compound & symmetry & functional & formation enthalpy [eV/atom] \\
\hline
Tm3CS2 & Immm & r2SCAN & -1.8 \\
orthorhombic AgGeON & Pmc2_1, orthorhombic & HSE06 & -0.5 \\
tetragonal Y2RhAg & P4/mmm, tetragonal & r2SCAN+rVV10 & -0.6 \\
hexagonal Pr2NCl & P6_3/mmc, hexagonal & vdW-DF3-opt2 & -1.7 \\
rhombohedral ordered ZnTe0.5S0.5 & R3m, rhombohedral & r2SCAN+rVV10 & -0.7 \\
monoclinic BiCo2BP2O10 & P2_1/m, monoclinic & r2SCAN+U & -2.2 \\
trigonal Sr2In2SeS4 & P-3m1, trigonal & HSE06+D3 & -1.4 \\
orthorhombic YInS3 & Cmc2_1, orthorhombic & HSE06+D3 & -1.5 \\
monoclinic Ba2GeP2 & P2_1/c, monoclinic & r2SCAN+rVV10 & -1.1 \\
cubic Ti3WN4 & Pm-3m, cubic & r2SCAN & -1.4 \\
BaRuO4 & I41/a & r2SCAN & -1.8 \\
monoclinic K4NaNb5O15 & Pm, monoclinic & r2SCANh & -2.8 \\